AgCo4 [I4/m, tetragonal], +3% biaxial strain in the (001) plane, other dimensions held | EAM (force field) | total energy per atom referenced to zero strain 21.81 meV/atom | avg. in-plane stress (+ = tension) 8.836 GPa
Ir7RhNi2 [P3m1, trigonal], +3% uniaxial strain along [0001], other dimensions held | DFT (PBEsol) | total energy per atom referenced to zero strain 19.03 meV/atom | uniaxial stress (+ tensile, − compressive) 14.43 GPa
Ba4Hf3S10 [I4/mmm, tetragonal], +1.2% shear strain between [100] and [001] | DFT (PBEsol) | total energy per atom referenced to zero strain 0.291 meV/atom | shearing stress 0.306 GPa
ScHf2Fe9 [R-3m], -1.5% uniaxial strain along [0001] | PET-OMat-S (machine-learned potential) | total energy per atom referenced to zero strain 1.969 meV/atom | uniaxial stress (+ tensile, − compressive) -3.128 GPa